| Crystal | System | Method | Remark | Result |
|---|---|---|---|---|
| α-quartz SiO2(0001) with 9.7 geminal silanols per nm² | etch step (*O)2SiF2 + HF(g) + NH3(g) → (*O)SiF3 + *OH + NH3(g) (HF breaking the Si-O back bond, with NH3 as the proton's relay), 1.44 nm² cell | RPBE//r2SCAN+rVV10 | r2SCAN+rVV10 missed its lab check on barriers; a barrierless path may exist; a higher saddle may lie on the way; the saddle covers only a later part of the step | intrinsic activation energy (relative to the adsorbed reactant) 1.71 eV; transition-state energy vs. reactants at infinite separation 0.68 eV |
| otherwise Cl-covered Ge(001)-2×1 | reaction H2O(g) → OH* + H* (dissociative adsorption) at the two atoms of one dimer (bare Ge and bare Ge), 2.56 nm² cell | RPBE//r2SCAN+rVV10 | r2SCAN+rVV10 missed its lab check on barriers | activation barrier from the adsorbed state 1.29 eV; saddle-point energy relative to the separated reactants 0.61 eV; reverse reaction barrier 1.30 eV |
| hydroxylated α-Al2O3(0001) surface with 15.3 nm⁻² of bridging OH | reaction O-H* + B(OiPr)3 → O-B(OiPr)2* + iPrOH (first ligand exchange), simulation box cross-sectional area: 1.37 nm2 | RPBE//r2SCAN+rVV10 | r2SCAN+rVV10 missed its lab check on barriers; a higher saddle may lie on the way; a lower path may exist | Ea (from the adsorbed state) 1.98 eV; relative energy of the TS (separated reactants = 0) 2.68 eV; transition-state energy relative to the adsorbed products 1.77 eV; overall ΔE‡ including the desorption step (greatest rise from any state to any that follows it) 2.68 eV |
| H-Si(110) surface with each top Si atom singly terminated | etch step F2(g) → F (on the site's neighbour Si) + F (on the site's own Si), with the surface's Si-Si parted (the first reaction of F2 near the Si-Si back bond of (*Si)(*SiH)SiF2; once the site has reacted with 1 HF), simulation box with 1.25 nm² in-plane area | HSE06-D3(BJ)//r2SCAN+rVV10 with a CCSD(T) cluster correction | r2SCAN+rVV10 missed its lab check on barriers; another bond may react more easily; its electronic state is in doubt; the saddle may be that of another motion | energy barrier from the adsorbed reactants to the transition state 0.01 eV; relative TS energy (separated reactants = 0) -0.06 eV; activation energy of the reverse reaction 7.60 eV; overall forward barrier (maximum energy rise between any two states in reaction order) 0.01 eV |